DFT results

compound	symmetry	system	method	remark	result
SiO2 on biaxially strained Si0.75Ge0.25(001) (in-plane lattice constant of Si)	-	Si dangling bond (backed by two Si and one Ge, a model of the Pb1 centre) near the interface, 1.0 Å into the Si0.75Ge0.25 from interface 1, total charge 0, reaction: Si-H → H in one of that atom's back bonds	r²SCAN	one path at one site in one model; the same calculation in HSE06 missed its lab check	barrier for the forward reaction 1.92 eV; energy of the transition state relative to the final state 0.05 eV; EFS − EIS 1.86 eV
BiSbTe3	P2/m	point defect Ti_{Sb}, ordered phase of the alloy	HSE	an unsure finite-size correction; spin-orbit coupling matters here, and is left out; less sure for a partly filled d or f shell; a charge may not be stable; this method missed its lab check	ε(+/0) − Ev 0.07 eV; Ec − ε(+/0) 0.57 eV
ordered ZnSe0.25S0.75	P-43m	point defect Ta_{i}, ordered phase of the alloy	r²SCAN	the spin is unsure; a lower state may be missing	no. of unpaired e⁻ (charge +5) 0.0; no. of unpaired e⁻ (charge +3) 2; no. of unpaired e⁻ (charge +2) 3; no. of unpaired e⁻ (charge +1) 2; no. of unpaired e⁻ (charge -1) 0.0; local magnetic moment on the Ta atom in charge state +3, within its PAW sphere 1.21 μ_B
a Ga dangling bond (backed by three N) with added Cl near the interface of SiO2 on GaN(1-100)	-	0.6 Å into the GaN from interface 1	HSE	one site in one model; this method missed its lab check	isotropic part of the 35Cl hyperfine tensor at the atom with the largest spin, charge state +1 73.0 MHz
monoclinic HfO2	-	Zr_{Hf}–Sn_{Hf} center, charge -1, spin 1/2, about C1 symmetry, nucleus: O with 3 Hf at 2.12 to 2.19 Å and 1 Sn at 2.31 Å, 2.31 Å from the atom with the most spin	HSE	this charge is never the stable one	a_iso(¹⁷O) -105 MHz; axial component of the ¹⁷O hyperfine tensor, (A∥ − A_iso)/2 -12.0 MHz; CQ(¹⁷O) -0.83 MHz; electric field gradient asymmetry parameter 0.37; spin density integrated over the atom's Voronoi cell 0.093 electrons; integrated s spin density inside the atomic PAW sphere 0.012 electrons
transition state in the aqueous cleavage of the B-O bond of [BF3-OSiH3]⁻ (a cluster model of borosilicate glass) by water (helped by H3PO4)	-	3 further explicit waters, etchant at 1 mol/L, direct path with no adduct; at this point: B-O forms, B-O breaks and H transfer	ωB97M-V/SMD//B3LYP-D4	-	B–O(leaving group) Wiberg bond index 0.11; IAO-derived charge of the boron center 1.14 e; IAO charge q(O) of the leaving atom -0.90 e; WBI(B–O, forming) 0.12
wurtzite AlN	-	point defect H_{N}, in the q = +2 charge state	r2SCAN + T-matrix	not checked against measurements; the defect's scattering is probably a little low; a charged defect's resonance can depend on the cell's size	lowest phonon scattering resonance frequency (sharp or broad) from phase-shift analysis 4.3 THz
the aqueous conversion of C4H5O5⁻ (singlet, protonated at alcohol O and carboxyl O) to C4H5O5⁻ (singlet, closed by a hydrogen bond from an acidic OH to another of its oxygens, protonated at alcohol O and carboxyl O)	-	ligand, in any protonation state: L-malate	PBE0-D3(BJ)/SMD//B3LYP-D4 with no outer waters	not checked against measurements	standard Gibbs energy difference (products − reactants) at 25 °C -19.9 kJ mol⁻¹
TiC	Fm-3m	cleavage fracture on (210) planes, cleavage across an interplanar gap of 0.97 Å, exposing Ti and C atoms on each side	r²SCAN	-	rigid decohesion energy at an opening of 0.15 Å 0.210 J m⁻²; rigid decohesion energy at an opening of 0.3 Å 0.699 J m⁻²; rigid decohesion energy at an opening of 0.45 Å 1.319 J m⁻²; rigid decohesion energy at an opening of 0.55 Å 1.759 J m⁻²; rigid decohesion energy at an opening of 0.6 Å 1.981 J m⁻²; rigid decohesion energy at an opening of 0.8 Å 2.837 J m⁻²
F added to a regular Si-Si bond near the interface of SiO2 on unstrained Si0.25Ge0.75(001)	-	0.7 Å from interface 2 on the Si0.25Ge0.75 side	TASK	one site in one model; a metastable level in HSE06; the same calculation in HSE06 missed its lab check	trap energy ET − EV for the +1/0 transition, with respect to the Si0.25Ge0.75 valence band 0.10 eV
amorphous 4:1:1 indium-gallium-zinc oxide	-	In atom (neighbours O at 2.04, 2.07, 2.13 and 2.15 Å; nearest metal Zn at 3.14 Å; 2.51 Å from the defect) at an O vacancy with one H 4.2 Å away (charge 0; as H on metal; the missing O was bonded to 1 In and 2 Ga; the metals nearest to the vacant site are In at 1.9 Å, Zn at 2.0 Å, In at 2.4 Å, In at 2.5 Å and Ga at 3.4 Å)	HSE06 on r2SCAN geometries	not checked against measurements; a learned potential made the glass; the structure isn't a minimum in HSE06; this method's Ga and In couplings were 30 to 70% too small in two measured radicals; the isotropic part lacks core polarization; this form is never the stable one in HSE06	isotropic hyperfine constant A_iso of ¹¹⁵In -38.0 MHz; ¹¹⁵In A-tensor principal value (smallest by absolute value) -25.5 MHz; principal ¹¹⁵In hyperfine coupling constant of intermediate magnitude -43.0 MHz; ¹¹⁵In hyperfine coupling tensor principal component (largest in magnitude) -45.6 MHz
β-Ga2O3	C2/m	Pd on Ga's site, charge -1, spin 1, on the Ga site with 6 O at a mean 2.00 Å, about Cs symmetry, nucleus: Ga with 4 O at 1.84 Å, 3.29 Å from the atom with the most spin	HSE	-	spin density integrated over the atom's Voronoi cell 0.000 electrons; d-orbital spin population in the atom's PAW sphere 0.001 electrons
α-cristobalite SiO2(101) with 4.9 single silanols per nm²	-	band of the Si-O stretch of OH bonded to Si (mixed with the bend of OH bonded to Si; motion of the slab's own bonds; one mode per cell) at the reacting site before the step O-MoCl3(OH)* + H2O → O-MoCl2(OH)2* + HCl (earlier: MoCl5 binds at O-H and loses Cl as HCl, then H2O replaces the grafted group's Cl with OH, releasing HCl), 1.6 nm² cell	rev-vdW-DF2	not checked against measurements	surface-normal component of the infrared intensity per cell 25 km/mol
Si0.25Ge0.75(001)-2×1 (clean)	-	band of the Si-Si stretch of SiH3 bonded to Si (mixed with the motion of the slab's own bonds; one mode per cell) at the reacting site after the step Si2H6(g) → Si2H5* + H* (at the two atoms of one dimer (bare Si and bare Si)), cell covering 2.5 square nanometres	rev-vdW-DF2	the product may have lower forms	mean length of the bonds involved in the stretch 2.354 Å
zincblende Si0.5Ge0.5	F-43m	O_{i}–P_{Ge} center, an ordered alloy, charge +1, Cs symmetry, local vibrational mode: the 7th highest of 7, in a phonon gap	r²SCAN	-	proportion of the vibrational mode's kinetic energy localised on the oxygen of the defect 0.03; squared amplitude of the normalized mass-weighted eigenvector on a Si atom 2.37 Å from the defect P 0.03
bare (111)-oriented platinum surface	-	ordered monolayer of the carboxylic acid C11H5F17O2 (R-COOH → RCOO* + ½ H2, R = 1H,1H,2H,2H-perfluorodecyl), coverage 3 molecules nm⁻², 1 per surface cell	rev-vdW-DF2	-	number of gauche defects in the chains 0 per cell; ⟨N_bonds⟩ (molecule–surface) 2 per molecule; mean bond length between adsorbate O and surface Pt 2.10 Å
Zr atom dissolved interstitially in amorphous Ta50Si20N30	-	relaxed from the largest voids, site-averaged	RPBE on r2SCAN geometries	the same calculation in r2SCAN missed its lab check; a learned potential made the glass; single hops understate the barrier to diffusion	lowest barrier for a single hop 1.98 eV; E_sol at the saddle point of the easiest hop, referenced to bulk Zr 1.48 eV
amorphous 2:1:2 indium-gallium-zinc oxide	-	H atom (of a hydroxyl; nearest O at 1.031 and 1.47 Å; its O has Ga at 1.98 Å (which has 4 O), In at 2.24 Å (5 O), In at 2.31 Å (6 O)) at interstitial H (charge +1; as a hydroxyl; nearest metals In at 2.6 Å, In at 2.7 Å, Ga at 2.7 Å, In at 2.8 Å and In at 3.0 Å)	HSE06 on r2SCAN geometries	such values missed their lab check, which had only other elements; a learned potential made the glass	²H NMR quadrupolar coupling parameter C_Q 0.131 MHz; quadrupolar asymmetry parameter ηQ 0.12
gallium zinc oxide (amorphous, 2 Ga per 1 Zn)	-	O atom (bonded to 2 Ga and 2 Zn; to 1 Ga and 2 Zn without the defect; 3.81 Å from the defect) at an O vacancy (charge 0; the missing O was bonded to 2 Ga and 2 Zn; nearest metals Zn at 2.1 Å, Ga at 2.2 Å, Ga at 2.2 Å, Zn at 2.3 Å and Ga at 3.5 Å)	LAK on r2SCAN geometries	such values missed their lab check; a learned potential made the glass	oxygen-17 quadrupolar coupling C_Q -2.91 MHz
Hf–N bond scission by HCl(aq) in the HfF3-NH2 cluster model of an oxidized Hf nitride surface	-	3 additional explicit water molecules, 1 M preassociated etchant, incoming ligand binds to the metal first	ωB97M-V/C-PCM//B3LYP-D4	this method missed its lab check; includes the metal's uptake of water; the metal may hold too few waters	G(reactant complex) − G(separated reactants) at 25 °C -209.8 kJ mol⁻¹; Gibbs free energy change at 25 °C from the separated reactants to transition state 1 (Hf-Cl bond-forming step) -192.5 kJ mol⁻¹; free energy at 25 °C of the intermediate with the bond unbroken and a new non-aqua ligand on the metal centre, relative to the isolated reactants -215.6 kJ mol⁻¹; ΔG_TS2 (Hf-N breaking + H transfer, T = 25 °C, relative to the free reactants) -176.5 kJ mol⁻¹; Gibbs free energy of the product complex relative to the separated reactants at 25 °C -232.9 kJ mol⁻¹
amorphous In-Ga-Zn oxide (In:Ga:Zn = 2:3:1)	-	O atom (neighbours Ga at 1.83 Å (which has 4 O), Ga at 1.84 Å (4 O), Zn at 2.35 Å (5 O), In at 2.37 Å (6 O)), defect-free, quenched sample 1, 1 eV broadening, energy scale calibrated to ZnO's measured peak	r2SCAN with half a core hole	such values missed their lab check; a learned potential made the glass	oxygen K-edge photoabsorption onset (defined by σ reaching 0.25 Mb) 532.81 eV; O K-edge XAS centroid (528–548 eV) 538.99 eV; O K-edge XAS peak position (1st of 4 peaks) 535.0 eV; O K-edge NEXAFS peak energy (2nd peak out of 4) 538.1 eV; E_peak (O K-edge absorption, peak 3 of 4) 540.1 eV; position of the 4th of 4 absorption peaks at the O K edge 547.4 eV
alpha-Al2O3	R-3c	Zn_{Al}–C_{Al} center, charge +1, spin 1/2, about C1 symmetry, nucleus: O with 4 Al at 1.84 to 1.98 Å, 2.63 Å from the atom with the most spin	r2SCAN on HSE06 geometries	in a test radical the isotropic part was over 25% off the all-electron value	a_iso(¹⁷O) -1.60 MHz; axial component of the ¹⁷O hyperfine tensor, (A∥ − A_iso)/2 -3.63 MHz
interstitial N near the interface of amorphous SiO2 on amorphous InGaZnO4	-	1.8 Å into the amorphous InGaZnO4 from interface 2, bonded to 1 Ga + 2 O at charge +3, bonded to 1 In + 1 O + 1 Si + 1 Zn at charge -1	TASK	one site in one model; includes a wider rearrangement of the stack; its depth differs with its charge; the same calculation in HSE06 missed its lab check	effective correlation energy U_eff at charge state 0 1.12 eV
diamond-cubic Ge	Fd-3m	Va_{Ge}–P_{Ge} center, total magnetization (μB): 0 for q = -1, 1 for q = -2	HISS	the spin is unsure; such barriers missed their lab check, and real ones can be far lower	classical barrier to electron trapping by the defect in charge state -1, from configuration-coordinate curves 0.28 eV; Eb (Marcus), electron capture, q = -1 0.35 eV
(2×1)-reconstructed Si(100) surface with each dimer capped by one OH and one H and all OH on the same side of the row	-	band of the Si-O stretch of OH bonded to Si (3 modes per cell) at the reacting site before the step O-H* + HfCl4 → O-HfCl3* + HCl, cell covering 1.2 square nanometres	rev-vdW-DF2	-	ω_harm (intensity-weighted mean) 788 cm-1
reaction Al(N(CH3)2)3Cl* → Al(N(CH3)2)3* + Cl* on Al/Cu-terminated θ-CuAl2(101)	-	-	RPBE//rev-vdW-DF2	this method puts whole depositions too far uphill; the surface itself rearranges	ΔE_rxn (species adsorbed separately) -0.35 eV
bond-breaking step CH3OH* → CH3* + OH* on Ru(10-15) with a pre-adsorbed (Cp) layer of 1.8 nm⁻²	-	1.69 nm² of surface per periodic cell	rev-vdW-DF2	-	d(C–O) at the transition state for the bond being cleaved 1.96 Å; magnitude of the imaginary frequency at the transition state in the rigid-slab approximation 587 cm-1; Bader charge on the adsorbate in the transition state (net) -0.27 e; ZPVE correction to the forward barrier height -0.11 eV
rhombohedral perovskite AlLaO3	-	point defect Mn_{Al}, total magnetization (μB): 4 for q = 0, 5 for q = -1	r2SCAN + one-dimensional multiphonon theory with HSE06 coupling	depends on where the coupling is taken; such values missed their lab check badly, and real capture can be far faster	electron trapping cross-section at 300 K, direct multiphonon mechanism, trap charge 0 before capture 4e-16 cm²
indium zinc oxide (amorphous, 5 In per 1 Zn)	-	O atom (bonded to 4 In; 3.99 Å from the defect) at interstitial H (charge +1; as a hydroxyl; nearest metals In at 2.6 Å, In at 2.7 Å, In at 2.7 Å, In at 2.8 Å and In at 2.8 Å)	r²SCAN	such values missed their lab check; a learned potential made the glass	oxygen-17 quadrupolar coupling C_Q 4.48 MHz; quadrupolar asymmetry parameter ηQ 0.21
clean TiN(100)	-	C atom (bonded to 3 H and C; 4.3 Å above the adsorbate-free surface's top heavy atom) of intact adsorbed tBuCOOH, adsorbate coverage of 0.86 per nm²	r2SCAN ΔSCF on r2SCAN+rVV10 geometries	not checked against measurements; at best metastable, as a reacted form is lower; the hole is probably overscreened in this small cell; a charge-transfer final state, so the main line may lie higher	core-level C 1s binding-energy shift (relative to C bonded to 3 H and C in gaseous tBuCOOH, a mean over 3 such atoms, after adding the adsorbate-free surface's work function) -1.76 eV; final-state (screening) part of the C 1s shift (relative to C bonded to 3 H and C in gaseous tBuCOOH, a mean over 3 such atoms, after adding the adsorbate-free surface's work function) -1.38 eV
second transition state of F⁻ attack on the SiGe model cluster Si(OH)3-Ge(GeH3)3 in aqueous solution (Si–Ge cleavage pathway)	-	3 further explicit waters, etchant at 1 mol/L, associative path; at this point: Si-Ge breaks	B3LYP-D4/C-PCM	-	Si-Ge bond distance (bond to the leaving group) 2.855 Å; imaginary frequency magnitude 66 cm-1
the aqueous cleavage of the Si-C bond of Si(OH)F2-CH3 (a cluster model of a low-k organosilicate) by water (helped by NH3)	-	3 further explicit waters, etchant at 1 mol/L, associative path	LC-ωPBE-D3(BJ)/SMD//B3LYP-D4	this method missed its lab check	G(reactant complex) − G(separated reactants) at 25 °C 7.5 kJ mol⁻¹; Gibbs free energy difference ΔG at 25 °C of transition state 1 (Si-O formation accompanied by H transfer) with respect to the sum of the isolated reactants 46.8 kJ mol⁻¹; G_rel of the intermediate (adduct, 25 °C, separated reactants as reference) 7.2 kJ mol⁻¹; Gibbs energy of the Si–C cleavage/H-transfer transition state (TS2) at 25 °C measured from the reactants at infinite separation 146.7 kJ mol⁻¹; Gibbs free energy of the product complex relative to the separated reactants at 25 °C -77.6 kJ mol⁻¹